Relaxed structures from a DFT study of dicobalt hexacarbonyl tert-butylacetylene adsorbed on GaN(0001), with OH on three in four of the top Ga atoms and H2O on the rest

They can include metastable forms and reference structures, such as a clean host or a free molecule. Learned potentials proposed many of the starting structures, and made any amorphous part.

A slab (C12Co2Ga48H34N48O18), relaxed in r2SCAN+rVV10 with the first 57 atoms held:
162
Lattice="11.0056 0 0 -5.5028 9.5311 0 0 0 36" pbc="T T F"
H 1.828 0.011 5
H -0.904 1.588 5.001
H 1.827 3.166 5.001
H 7.331 3.188 5
H 4.599 4.765 5.001
H 7.33 6.343 5
H 1.828 6.365 5.001
H -0.904 7.942 5.001
H 1.827 9.52 5.001
N 7.339 0.003 6.021
N 4.586 1.588 5.954
N 10.085 1.588 6.021
N 1.836 3.18 6.021
N 7.339 3.174 6.02
N -0.917 4.766 5.954
N 4.582 4.765 6.021
N -3.667 6.357 6.02
N 1.836 6.351 6.021
N -0.921 7.942 6.021
N 4.586 7.942 5.954
N -3.667 9.528 6.02
Ga 3.708 0.068 6.604
Ga 0.917 1.588 6.64
Ga 6.341 1.589 6.604
Ga 3.708 3.109 6.604
Ga -1.795 3.245 6.604
Ga 0.839 4.766 6.604
Ga 6.42 4.765 6.64
Ga -1.795 6.286 6.604
Ga 3.708 6.422 6.604
Ga 0.917 7.942 6.64
Ga 6.342 7.943 6.604
Ga 3.708 9.463 6.603
N 3.668 0 8.56
N 9.171 0 8.56
N 0.917 1.589 8.56
N 6.42 1.589 8.56
N -1.834 3.177 8.56
N 3.668 3.177 8.56
N 0.917 4.766 8.56
N 6.42 4.766 8.56
N -1.834 6.354 8.56
N 3.668 6.354 8.56
N -4.586 7.943 8.56
N 0.917 7.943 8.56
Ga 1.834 0 9.198
Ga 7.337 0 9.198
Ga -0.917 1.589 9.198
Ga 4.586 1.589 9.198
Ga 1.834 3.177 9.198
Ga 7.337 3.177 9.198
Ga -0.917 4.766 9.198
Ga 4.586 4.766 9.198
Ga -3.668 6.354 9.198
Ga 1.834 6.354 9.198
Ga -0.917 7.943 9.198
Ga 4.586 7.943 9.198
N -0.913 1.601 11.133
N 1.836 3.173 11.142
N 7.338 3.164 11.145
N -0.917 4.775 11.142
N 4.585 4.771 11.142
N 7.338 6.34 11.133
N 1.827 6.359 11.142
N -0.912 7.939 11.146
N 4.585 7.957 11.136
N -3.667 9.524 11.128
N 4.591 1.591 11.152
N 1.824 9.527 11.152
Ga 9.167 0.022 11.775
Ga 0.92 1.575 11.775
Ga 6.42 1.583 11.825
Ga -1.829 3.191 11.793
Ga 3.671 3.178 11.783
Ga 0.914 4.765 11.786
Ga 6.427 4.753 11.781
Ga -1.839 6.356 11.807
Ga 3.664 6.371 11.764
Ga -4.579 7.931 11.767
Ga 0.913 7.94 11.822
Ga -1.835 9.527 11.786
N 9.177 0.043 13.712
N 0.933 1.564 13.703
N -1.825 3.202 13.73
N 3.67 3.196 13.749
N 6.418 4.733 13.714
N 0.924 4.755 13.731
N 3.674 6.392 13.708
N 6.423 7.92 13.699
N -1.844 9.527 13.714
N 6.414 1.572 13.8
N -1.858 6.355 13.753
N 0.914 7.925 13.78
Ga 1.824 3.161 14.299
Ga 4.594 4.793 14.277
Ga 4.598 7.985 14.268
Ga -0.896 1.625 14.364
Ga 4.56 1.576 14.385
Ga 7.357 3.166 14.397
Ga -0.911 4.779 14.411
Ga 1.846 6.336 14.388
Ga 7.311 6.337 14.388
Ga -0.943 7.943 14.401
Ga -3.667 9.508 14.367
Ga 1.855 9.51 14.417
O 4.22 1.621 16.201
O -0.552 1.788 16.163
O 1.861 2.854 16.215
O 7.624 3.364 16.21
O -0.598 5.079 16.191
O 4.536 5.083 16.19
O 2.181 6.116 16.192
O 6.942 6.197 16.199
O -1.08 8.226 16.207
O 4.702 8.243 16.184
O -3.933 9.347 16.192
O 2.241 9.441 16.218
H 2.661 2.27 16.4
H 0.996 2.374 16.425
H 3.643 5.548 16.388
H 5.341 5.656 16.395
H 5.583 8.727 16.379
H 4.291 0.713 16.545
H 7.301 5.338 16.488
H 3.908 8.778 16.454
H 9.71 2.168 16.646
H 1.427 5.669 16.61
H -3.255 8.753 16.552
H -0.927 7.409 16.7
H 1.581 8.945 16.718
H 7.14 2.736 16.759
H -1.264 4.713 16.783
H 5.233 3.212 17.577
H 3.015 1.401 18.642
C 5.407 3.238 18.641
H 2.517 3.957 18.576
O -2.408 5.458 18.828
O 0.371 9.069 18.827
O 9.237 2.314 18.952
O 4.431 6.821 19.001
C 6.085 0.581 19.247
C 7.588 5.122 19.25
C 8.149 2.256 19.305
C 5.048 5.93 19.366
C 2.899 1.457 19.727
C 2.414 3.912 19.662
C 4.728 3.097 19.787
Co 6.468 2.168 19.874
H 1.373 3.68 19.898
Co 6.023 4.579 19.902
H 1.848 1.283 19.968
H 2.644 4.894 20.077
H 3.489 0.658 20.18
C 3.33 2.832 20.262
C 6.572 1.853 21.627
C 6.085 4.863 21.663
C 3.222 2.851 21.784
H 2.191 2.658 22.087
H 3.856 2.086 22.235
H 3.515 3.823 22.186
O 6.638 1.649 22.748
O 6.123 5.035 22.791

A slab (C12Co2Ga48H34N48O18), relaxed in r2SCAN+rVV10 with the first 57 atoms held:
162
Lattice="11.0056 0 0 -5.5028 9.5311 0 0 0 36" pbc="T T F"
H 1.828 0.011 5
H -0.904 1.588 5.001
H 1.827 3.166 5.001
H 7.331 3.188 5
H 4.599 4.765 5.001
H 7.33 6.343 5
H 1.828 6.365 5.001
H -0.904 7.942 5.001
H 1.827 9.52 5.001
N 7.339 0.003 6.021
N 4.586 1.588 5.954
N 10.085 1.588 6.021
N 1.836 3.18 6.021
N 7.339 3.174 6.02
N -0.917 4.766 5.954
N 4.582 4.765 6.021
N -3.667 6.357 6.02
N 1.836 6.351 6.021
N -0.921 7.942 6.021
N 4.586 7.942 5.954
N -3.667 9.528 6.02
Ga 3.708 0.068 6.604
Ga 0.917 1.588 6.64
Ga 6.341 1.589 6.604
Ga 3.708 3.109 6.604
Ga -1.795 3.245 6.604
Ga 0.839 4.766 6.604
Ga 6.42 4.765 6.64
Ga -1.795 6.286 6.604
Ga 3.708 6.422 6.604
Ga 0.917 7.942 6.64
Ga 6.342 7.943 6.604
Ga 3.708 9.463 6.603
N 3.668 0 8.56
N 9.171 0 8.56
N 0.917 1.589 8.56
N 6.42 1.589 8.56
N -1.834 3.177 8.56
N 3.668 3.177 8.56
N 0.917 4.766 8.56
N 6.42 4.766 8.56
N -1.834 6.354 8.56
N 3.668 6.354 8.56
N -4.586 7.943 8.56
N 0.917 7.943 8.56
Ga 1.834 0 9.198
Ga 7.337 0 9.198
Ga -0.917 1.589 9.198
Ga 4.586 1.589 9.198
Ga 1.834 3.177 9.198
Ga 7.337 3.177 9.198
Ga -0.917 4.766 9.198
Ga 4.586 4.766 9.198
Ga -3.668 6.354 9.198
Ga 1.834 6.354 9.198
Ga -0.917 7.943 9.198
Ga 4.586 7.943 9.198
N -0.913 1.603 11.134
N 1.836 3.169 11.142
N 7.335 3.163 11.141
N -0.917 4.773 11.145
N 4.584 4.77 11.137
N -3.662 6.342 11.134
N 1.827 6.357 11.142
N -0.913 7.941 11.15
N 4.588 7.954 11.136
N -3.668 9.527 11.133
N 1.827 9.524 11.148
N 4.589 1.589 11.151
Ga 9.17 0.021 11.771
Ga 0.916 1.577 11.784
Ga 6.42 1.579 11.816
Ga -1.836 3.189 11.796
Ga 3.672 3.178 11.781
Ga 0.916 4.761 11.784
Ga 6.425 4.754 11.775
Ga -1.834 6.357 11.813
Ga 3.664 6.367 11.763
Ga -4.576 7.931 11.768
Ga 0.915 7.939 11.82
Ga -1.837 9.529 11.792
N 3.656 0.002 13.728
N 9.184 0.037 13.704
N 0.923 1.568 13.721
N -1.844 3.199 13.734
N 3.675 3.196 13.743
N 0.928 4.747 13.726
N 6.413 4.738 13.7
N 3.674 6.386 13.708
N 6.43 7.918 13.702
N 6.415 1.561 13.78
N -1.845 6.36 13.767
N 0.921 7.925 13.777
Ga 1.832 3.157 14.304
Ga 4.597 4.791 14.286
Ga 4.602 7.977 14.258
Ga -0.91 1.623 14.377
Ga 4.571 1.579 14.381
Ga 7.336 3.164 14.393
Ga -0.914 4.771 14.401
Ga 1.846 6.332 14.386
Ga 7.315 6.331 14.386
Ga -0.931 7.955 14.403
Ga -3.673 9.508 14.376
Ga 1.863 9.51 14.407
O 4.309 1.718 16.208
O -0.642 1.855 16.181
O 1.989 2.849 16.22
O 7.405 3.315 16.22
O -0.688 4.998 16.203
O 4.528 5.058 16.204
O 2.163 6.109 16.19
O 6.958 6.159 16.193
O 4.678 8.217 16.176
O -1.015 8.274 16.21
O -3.935 9.357 16.202
O 2.335 9.461 16.189
H 2.874 2.346 16.389
H 7.263 5.261 16.436
H 3.637 5.517 16.404
H 5.317 5.637 16.423
H 3.862 8.746 16.425
H 5.542 8.703 16.392
H 1.228 2.306 16.528
H 4.357 0.838 16.616
H 6.675 2.847 16.646
H 1.425 5.62 16.588
H -3.242 8.789 16.574
H 9.523 1.853 16.658
H -0.763 4.145 16.65
H -0.761 7.506 16.738
H 1.641 9.191 16.802
H -2.185 6.287 17.557
H 8.774 3.376 18.304
C -2.107 6.352 18.63
H 6.503 4.425 18.767
O 0.754 8.991 18.846
O 1.234 4.646 18.887
O 3.202 0.672 18.972
O 5.356 7.372 19.014
C 0.488 5.418 19.283
C 0.203 8.07 19.252
C 8.923 3.223 19.376
C 6.436 7.419 19.386
C -2.545 9.157 19.365
H 8.537 2.234 19.637
H -1.015 3.237 19.601
C -2.338 5.644 19.742
C 6.672 4.205 19.824
Co -0.63 6.629 19.869
H 6.311 3.194 20.025
Co -2.916 7.517 19.951
C 8.166 4.297 20.175
H 6.084 4.902 20.423
C -0.319 6.577 21.625
C 8.36 4.069 21.671
C -3.162 7.632 21.716
H -1.586 4.074 21.933
H 7.945 3.101 21.959
H 7.858 4.842 22.256
O -0.127 6.547 22.75
O -3.326 7.696 22.844

A slab (C12Co2Ga48H34N48O18), relaxed in r2SCAN+rVV10 with the first 57 atoms held:
162
Lattice="11.0056 0 0 -5.5028 9.5311 0 0 0 36" pbc="T T F"
H 1.828 0.011 5
H -0.904 1.588 5.001
H 1.827 3.166 5.001
H 7.331 3.188 5
H 4.599 4.765 5.001
H 7.33 6.343 5
H 1.828 6.365 5.001
H -0.904 7.942 5.001
H 1.827 9.52 5.001
N 7.339 0.003 6.021
N 4.586 1.588 5.954
N 10.085 1.588 6.021
N 1.836 3.18 6.021
N 7.339 3.174 6.02
N -0.917 4.766 5.954
N 4.582 4.765 6.021
N -3.667 6.357 6.02
N 1.836 6.351 6.021
N -0.921 7.942 6.021
N 4.586 7.942 5.954
N -3.667 9.528 6.02
Ga 3.708 0.068 6.604
Ga 0.917 1.588 6.64
Ga 6.341 1.589 6.604
Ga 3.708 3.109 6.604
Ga -1.795 3.245 6.604
Ga 0.839 4.766 6.604
Ga 6.42 4.765 6.64
Ga -1.795 6.286 6.604
Ga 3.708 6.422 6.604
Ga 0.917 7.942 6.64
Ga 6.342 7.943 6.604
Ga 3.708 9.463 6.603
N 3.668 0 8.56
N 9.171 0 8.56
N 0.917 1.589 8.56
N 6.42 1.589 8.56
N -1.834 3.177 8.56
N 3.668 3.177 8.56
N 0.917 4.766 8.56
N 6.42 4.766 8.56
N -1.834 6.354 8.56
N 3.668 6.354 8.56
N -4.586 7.943 8.56
N 0.917 7.943 8.56
Ga 1.834 0 9.198
Ga 7.337 0 9.198
Ga -0.917 1.589 9.198
Ga 4.586 1.589 9.198
Ga 1.834 3.177 9.198
Ga 7.337 3.177 9.198
Ga -0.917 4.766 9.198
Ga 4.586 4.766 9.198
Ga -3.668 6.354 9.198
Ga 1.834 6.354 9.198
Ga -0.917 7.943 9.198
Ga 4.586 7.943 9.198
N -0.913 1.603 11.132
N 1.837 3.174 11.145
N 7.336 3.163 11.146
N -0.916 4.774 11.141
N 4.586 4.77 11.143
N 7.339 6.34 11.133
N 1.828 6.355 11.142
N -0.913 7.942 11.143
N 4.584 7.954 11.135
N -3.666 9.527 11.129
N 1.823 9.527 11.149
N 4.59 1.593 11.155
Ga 9.167 0.022 11.768
Ga 0.918 1.576 11.777
Ga 6.419 1.581 11.828
Ga -1.832 3.192 11.794
Ga 3.672 3.179 11.788
Ga 0.912 4.765 11.792
Ga 6.427 4.753 11.784
Ga -1.836 6.357 11.799
Ga 3.664 6.368 11.766
Ga -4.579 7.933 11.763
Ga 0.913 7.937 11.815
Ga -1.835 9.529 11.79
N 3.658 0 13.723
N 9.179 0.041 13.701
N 0.928 1.565 13.708
N -1.83 3.204 13.728
N 6.42 4.737 13.72
N 0.918 4.753 13.741
N -1.849 6.358 13.74
N 3.674 6.387 13.713
N 6.426 7.921 13.692
N 6.415 1.567 13.804
N 3.671 3.201 13.759
N 0.913 7.918 13.765
Ga 1.822 3.16 14.299
Ga 4.598 4.797 14.291
Ga 4.6 7.983 14.26
Ga -0.903 1.622 14.359
Ga 4.561 1.579 14.397
Ga 7.357 3.168 14.405
Ga -0.924 4.782 14.415
Ga 1.846 6.334 14.395
Ga 7.327 6.341 14.369
Ga -0.938 7.947 14.394
Ga -3.67 9.508 14.371
Ga 1.858 9.498 14.401
O 4.218 1.654 16.211
O -0.666 1.821 16.171
O 1.841 2.872 16.22
O 7.659 3.254 16.212
O 4.665 5.089 16.211
O -0.757 5.159 16.204
O 2.193 6.145 16.198
O 6.972 6.305 16.187
O -1.042 8.148 16.213
O 4.696 8.226 16.173
O 2.235 9.278 16.196
O -3.96 9.39 16.195
H 2.657 2.321 16.434
H 5.499 5.657 16.381
H 3.872 8.733 16.426
H 5.554 8.741 16.374
H 1.007 2.384 16.466
H 3.815 5.558 16.46
H 4.269 0.755 16.573
H 9.514 2.149 16.561
H 1.453 5.694 16.63
H 7.559 5.675 16.628
H -1.004 7.269 16.622
H 1.673 8.593 16.584
H -3.345 8.739 16.564
H 6.889 3.072 16.763
H -1.034 4.445 16.788
H 6.56 1.201 17.527
H 0.322 7.977 18.444
C 6.515 1.35 18.595
H -1.745 9.494 18.581
O 3.29 3.343 18.798
O -1.172 3.293 18.868
O 7.274 5.214 18.989
O 3.836 8.488 19.09
C 4.335 3.083 19.179
C 9.095 2.527 19.294
C 6.745 4.246 19.294
C 3.268 9.421 19.429
C 0.28 7.878 19.531
C 6.049 0.784 19.716
C -1.726 9.365 19.665
Co 5.935 2.751 19.814
H -0.362 7.028 19.773
Co 7.932 1.341 19.928
H 1.282 7.661 19.905
H -2.33 8.489 19.912
H 3.32 0.708 20.132
C -0.289 9.155 20.17
C 5.633 2.973 21.557
C 8.149 1.285 21.699
C -0.296 9.012 21.69
H -0.924 8.169 21.982
H 0.711 8.831 22.07
H 4.813 0.378 22.169
O 5.437 3.116 22.673
O 8.284 1.253 22.832

A slab (C12Co2Ga48H34N48O18), relaxed in r2SCAN+rVV10 with the first 57 atoms held:
162
Lattice="11.0056 0 0 -5.5028 9.5311 0 0 0 36" pbc="T T F"
H 1.828 0.011 5
H -0.904 1.588 5.001
H 1.827 3.166 5.001
H 7.331 3.188 5
H 4.599 4.765 5.001
H 7.33 6.343 5
H 1.828 6.365 5.001
H -0.904 7.942 5.001
H 1.827 9.52 5.001
N 7.339 0.003 6.021
N 4.586 1.588 5.954
N 10.085 1.588 6.021
N 1.836 3.18 6.021
N 7.339 3.174 6.02
N -0.917 4.766 5.954
N 4.582 4.765 6.021
N -3.667 6.357 6.02
N 1.836 6.351 6.021
N -0.921 7.942 6.021
N 4.586 7.942 5.954
N -3.667 9.528 6.02
Ga 3.708 0.068 6.604
Ga 0.917 1.588 6.64
Ga 6.341 1.589 6.604
Ga 3.708 3.109 6.604
Ga -1.795 3.245 6.604
Ga 0.839 4.766 6.604
Ga 6.42 4.765 6.64
Ga -1.795 6.286 6.604
Ga 3.708 6.422 6.604
Ga 0.917 7.942 6.64
Ga 6.342 7.943 6.604
Ga 3.708 9.463 6.603
N 3.668 0 8.56
N 9.171 0 8.56
N 0.917 1.589 8.56
N 6.42 1.589 8.56
N -1.834 3.177 8.56
N 3.668 3.177 8.56
N 0.917 4.766 8.56
N 6.42 4.766 8.56
N -1.834 6.354 8.56
N 3.668 6.354 8.56
N -4.586 7.943 8.56
N 0.917 7.943 8.56
Ga 1.834 0 9.198
Ga 7.337 0 9.198
Ga -0.917 1.589 9.198
Ga 4.586 1.589 9.198
Ga 1.834 3.177 9.198
Ga 7.337 3.177 9.198
Ga -0.917 4.766 9.198
Ga 4.586 4.766 9.198
Ga -3.668 6.354 9.198
Ga 1.834 6.354 9.198
Ga -0.917 7.943 9.198
Ga 4.586 7.943 9.198
N -0.913 1.601 11.131
N 1.836 3.172 11.142
N 7.337 3.165 11.143
N -0.917 4.774 11.14
N 4.587 4.769 11.143
N 7.339 6.341 11.133
N 1.829 6.357 11.143
N -0.911 7.941 11.146
N 4.585 7.955 11.135
N -3.666 9.525 11.129
N 4.589 1.592 11.153
N 1.822 9.53 11.153
Ga 9.168 0.021 11.77
Ga 0.918 1.575 11.778
Ga 6.416 1.588 11.826
Ga -1.831 3.189 11.792
Ga 3.67 3.178 11.787
Ga 0.913 4.763 11.784
Ga 6.429 4.753 11.784
Ga -1.838 6.356 11.803
Ga 3.666 6.368 11.765
Ga -4.579 7.931 11.765
Ga 0.915 7.939 11.82
Ga -1.835 9.529 11.789
N 9.179 0.039 13.704
N 0.93 1.565 13.708
N -1.827 3.199 13.725
N 6.422 4.736 13.717
N 0.92 4.752 13.728
N -1.853 6.356 13.746
N 3.679 6.387 13.712
N 6.425 7.919 13.696
N -1.844 9.529 13.721
N 6.407 1.582 13.801
N 3.669 3.198 13.755
N 0.921 7.924 13.779
Ga 1.822 3.161 14.305
Ga 4.6 4.79 14.284
Ga 4.6 7.983 14.263
Ga -0.9 1.622 14.368
Ga 4.555 1.579 14.401
Ga 7.361 3.171 14.411
Ga -0.914 4.777 14.401
Ga 1.851 6.33 14.384
Ga 7.319 6.339 14.384
Ga -0.938 7.944 14.394
Ga -3.669 9.506 14.368
Ga 1.856 9.52 14.395
O 4.202 1.622 16.215
O -0.625 1.804 16.176
O 1.861 2.865 16.223
O 7.687 3.365 16.211
O 4.622 5.05 16.202
O -0.674 5.065 16.199
O 2.179 6.022 16.177
O 6.958 6.267 16.201
O -1.054 8.182 16.207
O 4.692 8.256 16.179
O -3.986 9.371 16.187
O 2.269 9.48 16.188
H 2.677 2.301 16.424
H 3.742 5.485 16.431
H 5.427 5.637 16.394
H 3.902 8.805 16.431
H 5.582 8.755 16.357
H 1.018 2.383 16.463
H 4.231 0.714 16.558
H 9.575 2.157 16.582
H 1.444 5.514 16.555
H 7.42 5.496 16.57
H -3.354 8.76 16.594
H -1.303 4.552 16.72
H -0.984 7.325 16.652
H 7.041 2.95 16.794
H 1.518 9.289 16.76
H 1.204 7.521 17.567
H 3.989 6.975 18.362
H 9.064 0.01 18.608
C 1.116 7.662 18.633
O 6.503 1.899 18.703
O -2.13 5.618 18.958
O -2.587 8.884 18.966
C 6.203 0.888 19.15
O 1.893 4.052 19.242
C -1.493 8.888 19.299
C -1.122 5.952 19.385
C 4.136 6.932 19.442
C 1.349 5.007 19.556
H 5.196 7.097 19.651
C 1.864 7.822 19.733
C 3.757 9.396 19.672
H 3.874 5.933 19.793
Co 0.208 8.889 19.835
H 4.832 9.5 19.84
Co 0.471 6.453 20.007
C 3.294 8.008 20.147
H 8.749 0.655 20.226
C 0.176 9.306 21.569
C 3.471 7.898 21.659
C 0.426 6.297 21.784
H 4.515 8.074 21.927
H 3.193 6.904 22.014
H 2.858 8.634 22.183
O 5.668 0.046 22.678
O 0.401 6.204 22.922

A slab (C12Co2Ga48H34N48O18), relaxed in r2SCAN+rVV10 with the first 57 atoms held:
162
Lattice="11.0056 0 0 -5.5028 9.5311 0 0 0 36" pbc="T T F"
H 1.828 0.011 5
H -0.904 1.588 5.001
H 1.827 3.166 5.001
H 7.331 3.188 5
H 4.599 4.765 5.001
H 7.33 6.343 5
H 1.828 6.365 5.001
H -0.904 7.942 5.001
H 1.827 9.52 5.001
N 7.339 0.003 6.021
N 4.586 1.588 5.954
N 10.085 1.588 6.021
N 1.836 3.18 6.021
N 7.339 3.174 6.02
N -0.917 4.766 5.954
N 4.582 4.765 6.021
N -3.667 6.357 6.02
N 1.836 6.351 6.021
N -0.921 7.942 6.021
N 4.586 7.942 5.954
N -3.667 9.528 6.02
Ga 3.708 0.068 6.604
Ga 0.917 1.588 6.64
Ga 6.341 1.589 6.604
Ga 3.708 3.109 6.604
Ga -1.795 3.245 6.604
Ga 0.839 4.766 6.604
Ga 6.42 4.765 6.64
Ga -1.795 6.286 6.604
Ga 3.708 6.422 6.604
Ga 0.917 7.942 6.64
Ga 6.342 7.943 6.604
Ga 3.708 9.463 6.603
N 3.668 0 8.56
N 9.171 0 8.56
N 0.917 1.589 8.56
N 6.42 1.589 8.56
N -1.834 3.177 8.56
N 3.668 3.177 8.56
N 0.917 4.766 8.56
N 6.42 4.766 8.56
N -1.834 6.354 8.56
N 3.668 6.354 8.56
N -4.586 7.943 8.56
N 0.917 7.943 8.56
Ga 1.834 0 9.198
Ga 7.337 0 9.198
Ga -0.917 1.589 9.198
Ga 4.586 1.589 9.198
Ga 1.834 3.177 9.198
Ga 7.337 3.177 9.198
Ga -0.917 4.766 9.198
Ga 4.586 4.766 9.198
Ga -3.668 6.354 9.198
Ga 1.834 6.354 9.198
Ga -0.917 7.943 9.198
Ga 4.586 7.943 9.198
N -0.91 1.603 11.133
N 1.836 3.174 11.144
N 7.337 3.164 11.147
N -0.92 4.778 11.143
N 4.595 4.766 11.147
N 7.336 6.34 11.14
N 1.832 6.352 11.137
N -0.912 7.939 11.142
N 4.58 7.956 11.135
N -3.668 9.524 11.128
N 1.825 9.529 11.145
N 4.582 1.589 11.15
Ga 9.167 0.026 11.773
Ga 0.921 1.575 11.779
Ga 6.411 1.581 11.813
Ga -1.829 3.191 11.796
Ga 3.671 3.179 11.786
Ga 6.434 4.749 11.802
Ga 0.91 4.766 11.786
Ga -1.839 6.361 11.811
Ga 3.667 6.364 11.763
Ga 0.918 7.934 11.804
Ga 6.42 7.934 11.765
Ga -1.837 9.521 11.788
N 9.175 0.051 13.713
N 0.939 1.565 13.712
N -1.823 3.204 13.729
N 0.916 4.758 13.73
N 3.68 6.379 13.704
N 0.928 7.915 13.745
N 6.407 7.927 13.694
N -1.847 9.512 13.719
N 6.391 1.563 13.773
N 3.67 3.199 13.756
N 6.435 4.725 13.752
N -1.859 6.37 13.761
Ga 1.822 3.172 14.296
Ga 4.601 4.789 14.298
Ga 4.583 7.979 14.262
Ga -0.891 1.63 14.373
Ga 4.546 1.57 14.383
Ga 7.358 3.137 14.416
Ga -0.919 4.787 14.412
Ga 1.85 6.332 14.385
Ga 7.311 6.342 14.389
Ga -0.916 7.944 14.404
Ga -3.669 9.494 14.368
Ga 1.84 9.508 14.373
O 4.101 1.559 16.181
O -0.575 1.82 16.187
O 1.814 2.907 16.223
O 7.581 2.985 16.224
O -0.624 5.075 16.192
O 4.611 5.059 16.21
O 2.226 6.135 16.175
O 6.932 6.255 16.196
O -0.786 8.239 16.212
O 4.505 8.232 16.191
O -4.008 9.139 16.157
O 2.135 9.433 16.203
H 2.607 2.325 16.426
H 0.923 2.452 16.419
H 3.753 5.553 16.424
H 5.451 5.599 16.412
H 3.651 8.731 16.399
H 5.311 8.761 16.444
H 4.27 0.667 16.532
H 7.356 2.083 16.498
H -1.315 2.306 16.584
H 1.493 5.714 16.646
H -3.966 7.149 16.559
H 1.435 8.905 16.615
H -0.769 7.394 16.681
H 1.996 0.093 16.82
H -1.371 4.861 16.763
H 5.438 3.048 17.532
H 5.756 0.097 18.33
H 8.054 1.359 18.476
C 5.465 3.045 18.608
O 2.452 0.94 18.8
O -2.195 4.613 18.777
O 5.144 6.883 19
O 2.283 5.249 19.093
C 7.767 4.471 19.226
C 3.092 1.767 19.279
C 2.979 4.403 19.424
C 5.536 5.874 19.371
C 0.369 9.456 19.402
H 0.946 8.539 19.547
C 8.031 1.188 19.553
C 5.87 2.365 19.687
H 8.547 0.247 19.759
H -0.623 9.303 19.831
Co 4.04 3.067 19.933
Co 6.168 4.299 19.906
H 8.579 1.991 20.049
C 6.588 1.106 20.076
C 6.608 0.898 21.589
C 3.823 2.906 21.699
C 6.485 4.425 21.659
H 1.646 9.512 21.831
H 5.597 0.811 21.988
H 7.107 1.727 22.093
O 3.685 2.805 22.828
O 6.69 4.497 22.78

A slab (C12Co2Ga48H34N48O18), relaxed in r2SCAN+rVV10 with the first 57 atoms held:
162
Lattice="11.0056 0 0 -5.5028 9.5311 0 0 0 36" pbc="T T F"
H 1.828 0.011 5
H -0.904 1.588 5.001
H 1.827 3.166 5.001
H 7.331 3.188 5
H 4.599 4.765 5.001
H 7.33 6.343 5
H 1.828 6.365 5.001
H -0.904 7.942 5.001
H 1.827 9.52 5.001
N 7.339 0.003 6.021
N 4.586 1.588 5.954
N 10.085 1.588 6.021
N 1.836 3.18 6.021
N 7.339 3.174 6.02
N -0.917 4.766 5.954
N 4.582 4.765 6.021
N -3.667 6.357 6.02
N 1.836 6.351 6.021
N -0.921 7.942 6.021
N 4.586 7.942 5.954
N -3.667 9.528 6.02
Ga 3.708 0.068 6.604
Ga 0.917 1.588 6.64
Ga 6.341 1.589 6.604
Ga 3.708 3.109 6.604
Ga -1.795 3.245 6.604
Ga 0.839 4.766 6.604
Ga 6.42 4.765 6.64
Ga -1.795 6.286 6.604
Ga 3.708 6.422 6.604
Ga 0.917 7.942 6.64
Ga 6.342 7.943 6.604
Ga 3.708 9.463 6.603
N 3.668 0 8.56
N 9.171 0 8.56
N 0.917 1.589 8.56
N 6.42 1.589 8.56
N -1.834 3.177 8.56
N 3.668 3.177 8.56
N 0.917 4.766 8.56
N 6.42 4.766 8.56
N -1.834 6.354 8.56
N 3.668 6.354 8.56
N -4.586 7.943 8.56
N 0.917 7.943 8.56
Ga 1.834 0 9.198
Ga 7.337 0 9.198
Ga -0.917 1.589 9.198
Ga 4.586 1.589 9.198
Ga 1.834 3.177 9.198
Ga 7.337 3.177 9.198
Ga -0.917 4.766 9.198
Ga 4.586 4.766 9.198
Ga -3.668 6.354 9.198
Ga 1.834 6.354 9.198
Ga -0.917 7.943 9.198
Ga 4.586 7.943 9.198
N -0.913 1.601 11.132
N 4.585 1.592 11.148
N 1.835 3.176 11.146
N 7.336 3.163 11.139
N -0.914 4.776 11.143
N 4.589 4.771 11.143
N 7.341 6.342 11.134
N 1.826 6.355 11.146
N -0.91 7.943 11.145
N 4.584 7.956 11.136
N -3.669 9.526 11.13
N 1.826 9.524 11.148
Ga 9.168 0.023 11.775
Ga 0.918 1.578 11.779
Ga 6.415 1.58 11.811
Ga -1.832 3.191 11.789
Ga 3.671 3.179 11.783
Ga 0.912 4.764 11.801
Ga 6.432 4.752 11.783
Ga -1.834 6.36 11.801
Ga 3.664 6.37 11.764
Ga 0.915 7.939 11.822
Ga 6.425 7.931 11.768
Ga -1.837 9.529 11.787
N 3.655 0 13.717
N 9.178 0.045 13.714
N 0.93 1.569 13.71
N -1.834 3.205 13.717
N 3.675 3.2 13.75
N 6.43 4.735 13.718
N -1.846 6.365 13.743
N 3.675 6.389 13.708
N 6.421 7.917 13.702
N 6.404 1.562 13.767
N 0.918 4.752 13.761
N 0.919 7.924 13.781
Ga 1.831 3.157 14.31
Ga 4.604 4.794 14.274
Ga 4.595 7.983 14.27
Ga -0.902 1.635 14.364
Ga 4.566 1.578 14.383
Ga 7.347 3.151 14.396
Ga -0.934 4.781 14.412
Ga 1.849 6.337 14.401
Ga 7.331 6.338 14.375
Ga -0.938 7.952 14.401
Ga -3.67 9.508 14.366
Ga 1.851 9.516 14.403
O 4.221 1.632 16.2
O -0.598 1.887 16.16
O 1.941 2.853 16.229
O 7.484 3.115 16.217
O -0.911 5.149 16.209
O 4.642 5.099 16.178
O 2.272 6.194 16.19
O 6.998 6.235 16.197
O -1.057 8.222 16.209
O 4.703 8.269 16.189
O -3.979 9.391 16.189
O 2.209 9.524 16.216
H 2.788 2.292 16.386
H 3.799 5.607 16.411
H 5.507 5.605 16.372
H 5.592 8.768 16.363
H 7.228 2.242 16.546
H 1.128 2.342 16.483
H 3.913 8.807 16.453
H 4.268 0.73 16.561
H 9.596 2.133 16.624
H 7.62 5.607 16.593
H -3.311 8.822 16.6
H 1.564 5.826 16.733
H -0.98 7.387 16.691
H 1.555 9.027 16.724
H -0.871 4.356 16.754
H 5.548 3.43 17.598
H 5.53 6.518 18.401
C 5.541 3.428 18.674
O 9.186 2.774 18.939
H -3.164 5.555 18.883
O 0.674 9.16 18.922
O 3.039 0.5 18.953
O 2.064 4.753 18.971
C 6.301 0.687 19.342
C 3.472 1.48 19.355
C 8.13 2.617 19.356
C 2.897 4.077 19.374
C 5.312 6.565 19.468
H 4.241 6.419 19.619
C 5.744 4.155 19.777
H 5.569 7.568 19.818
C 7.625 5.747 19.936
Co 6.514 2.341 19.959
Co 4.149 3.011 19.962
C 6.136 5.527 20.246
H -3.113 6.783 20.154
H -2.753 5.095 20.545
C 6.793 2.224 21.717
C 3.858 3.034 21.724
C 5.897 5.7 21.744
H 4.834 5.632 21.981
H 6.254 6.68 22.067
H 6.426 4.939 22.32
O 6.974 2.153 22.843
O 3.676 3.043 22.851
